| Compound | Space group | Method | Magnetic moment [μB/atom] |
|---|---|---|---|
| K4CuSi2O7 | P-1 | r²SCAN | 0.00 |
| cubic Co<sub>6</sub>MgLa<sub>12</sub> | Im-3, No. 204 | r²SCAN | 0.04 |
| orthorhombic ZnLa<sub>2</sub>Sb | Amm2, No. 38 | r²SCAN+rVV10 | 0.00 |
| Li2Mn3I8 | R-3m | r²SCAN+U+rVV10 | 0.00 |